DFT results

Ta impurity at the fcc-Cu Σ13(510)[001] STGB, one solute atom per 0.98 nm²
functional: r²SCAN
remark: not checked against measurements
solute energy at the fracture surface, left in place after cleavage, relative to substitutional solution in bulk Cu (negative = segregates): 0.64 eV